Simulation summary

Pt adatom on Cu(110) | r²SCAN+rVV10 | distance to the nearest Cu atom (at the easiest hop's saddle) 2.38 Å | height above the clean surface's outermost atom (at the easiest hop's saddle) 1.15 Å | Bader charge (at the easiest hop's saddle) -0.59 e | magnitude of its Hirshfeld spin moment (at the easiest hop's saddle) 0.00 μB